Simulation summary

Compound	Symmetry	Case	Theory	Remark	Result
FeCo3Pd2	P3m1	-	DFT-HSE06	-	electronic density of states near the Fermi level (within about 0.2 eV) 0.411 states/eV per atom; spin polarization P close to the Fermi level -45.03 %; maximum atom-resolved spin moment 3.347 μB
Ba2PtSi	R3m	-	DFT-HSE06	-	electronic density of states near the Fermi level (within about 0.2 eV) 0.499 states/eV per atom; Fermi velocity averaged over the Fermi surface 3.462 10⁵ m/s
molybdenum hemicarbide (11-20)	R-3m	5.9 Å film	DFT-r2SCAN	-	electronic density of states near the Fermi level (within about 0.2 eV) 0.792 states/eV per atom
LaRuSn (001)	C2/m	9.9 Å film	BLYP	-	electronic density of states near the Fermi level (within about 0.2 eV) 0.442 states/eV per atom
ZrAgAl	I4mm	-	r²SCAN+SOC	-	electronic density of states near the Fermi level (within about 0.2 eV) 0.433 states/eV per atom; Fermi velocity averaged over the Fermi surface 4.887 10⁵ m/s
Pd5CuGa6 (010)	Cmmm	19.5 Å film	SOGGA	-	electronic density of states near the Fermi level (within about 0.2 eV) 0.324 states/eV per atom
WAlO4	Cmmm	(100) surface, 15.9 Å film	SCAN+rVV10	-	electronic density of states near the Fermi level (within about 0.2 eV) 0.100 states/eV per atom
Mg3Pd4Al2	P-3m1	(10-10) surface, 11.3 Å film	r²SCAN+rVV10	-	electronic density of states near the Fermi level (within about 0.2 eV) 0.343 states/eV per atom
CuPtF6	R-3	-	DFT (LDA)	-	electronic density of states near the Fermi level (within about 0.2 eV) 0.678 states/eV per atom; spin polarization P close to the Fermi level -97.63 %; maximum atom-resolved spin moment 0.593 μB
NiCuSb2	P-3m1	-	DFT-r2SCAN	-	electronic density of states near the Fermi level (within about 0.2 eV) 0.357 states/eV per atom; Fermi velocity averaged over the Fermi surface 7.717 10⁵ m/s
YGa3	R-3m	(0001) surface, 9.2 Å film	DFT-PBEsol	-	electronic density of states near the Fermi level (within about 0.2 eV) 0.673 states/eV per atom
HfW2TiO8 (001)	Immm	10.3 Å film	BLYP	-	electronic density of states near the Fermi level (within about 0.2 eV) 0.509 states/eV per atom
SrCa2Al (110)	P4/mmm	5.3 Å film	DFT-HSE06	-	electronic density of states near the Fermi level (within about 0.2 eV) 0.653 states/eV per atom
Mo4C3 (11-20)	R3m	7.5 Å film	DFT-PBEsol	-	electronic density of states near the Fermi level (within about 0.2 eV) 0.577 states/eV per atom
Ca3Ir2B (100)	C2/c	13.4 Å film	DFT-PBEsol	-	electronic density of states near the Fermi level (within about 0.2 eV) 0.472 states/eV per atom
Mg4La2PtPd	Amm2	-	TM	-	electronic density of states near the Fermi level (within about 0.2 eV) 0.558 states/eV per atom
Ni5SnAs2 (001)	Immm	5.6 Å film	DFT-PBEsol	-	electronic density of states near the Fermi level (within about 0.2 eV) 0.869 states/eV per atom
Zr4TiZn (101)	P4/mmm	6.0 Å film	DFT-r2SCAN	-	electronic density of states near the Fermi level (within about 0.2 eV) 1.202 states/eV per atom
Ca2RhAl (11-20)	R3m	8.4 Å film	MVS	doubtful	electronic density of states near the Fermi level (within about 0.2 eV) 0.614 states/eV per atom
FeNi5 (010)	Cmmm	20.8 Å film	DFT-r2SCAN	-	electronic density of states near the Fermi level (within about 0.2 eV) 0.749 states/eV per atom; spin polarization P close to the Fermi level -62.15 %; maximum atom-resolved spin moment 3.081 μB
iron difluoride (010)	Pbcn	11.5 Å film	DFT-PBEsol	not the ground state	electronic density of states near the Fermi level (within about 0.2 eV) 0.324 states/eV per atom; spin polarization P close to the Fermi level -100 %; maximum atom-resolved spin moment 3.546 μB
Y3ZnGa3Ge2 (10-10)	P-62m	18.3 Å film	DFT-HSE06	-	electronic density of states near the Fermi level (within about 0.2 eV) 0.278 states/eV per atom
LaPd4In2 (101)	I4/mmm	8.7 Å film	DFT-PBEsol	-	electronic density of states near the Fermi level (within about 0.2 eV) 0.495 states/eV per atom
Nb2Fe (100)	I4/mmm	7.8 Å film	DFT-r2SCAN	-	electronic density of states near the Fermi level (within about 0.2 eV) 0.980 states/eV per atom; spin polarization P close to the Fermi level 8.51 %; maximum atom-resolved spin moment 2.882 μB
Ag2ZnIn	I4/mmm	(100) surface, 4.1 Å film	DFT-r2SCAN	doubtful	electronic density of states near the Fermi level (within about 0.2 eV) 0.437 states/eV per atom
YCu2Si2	-	(100)-oriented slab, about 8 Å thick, with Au for the outermost Cu	DFT-HSE06	-	electronic density of states near the Fermi level (within about 0.2 eV) 0.339 states/eV per atom
CaNi4Sn6 (001)	I-42m	9.4 Å film	DFT-r2SCAN	-	electronic density of states near the Fermi level (within about 0.2 eV) 0.464 states/eV per atom
TaNb8	-	(100)-oriented slab, about 10 Å thick, with V for the outermost Nb	DFT-HSE06	-	electronic density of states near the Fermi level (within about 0.2 eV) 0.681 states/eV per atom
LaCuAuGe2 (100)	I-4m2	8.5 Å film	r²SCAN+rVV10+SOC	-	electronic density of states near the Fermi level (within about 0.2 eV) 0.414 states/eV per atom
YHf2N3	-	(11-20) film, about 10 Å thick (on the ordered crystal's own axes), with Sc for the outermost Y	DFT-HSE06	-	electronic density of states near the Fermi level (within about 0.2 eV) 0.375 states/eV per atom
Ir4CoAl5	P4/mmm	(101) surface, 11.6 Å film	DFT-r2SCAN	-	electronic density of states near the Fermi level (within about 0.2 eV) 0.305 states/eV per atom; spin polarization P close to the Fermi level -11.84 %; maximum atom-resolved spin moment 0.851 μB
Nb2W5	R-3m	-	rev-vdW-DF2	-	electronic density of states near the Fermi level (within about 0.2 eV) 0.416 states/eV per atom